Simulation summary

Within HISS, an N vacancy with added 2 F near the interface of Si3N4 on the polar faces of Al0.25Ga0.75N (1.2 Å into the amorphous Si3N4 from interface 1, the metal face, (0001), of Al0.25Ga0.75N against Si3N4) (remark: one site in one model; shallow levels aren't counted) is found to have a charge state stable throughout the band gap of Al$_{0.25}$Ga$_{0.75}$N of 1 e.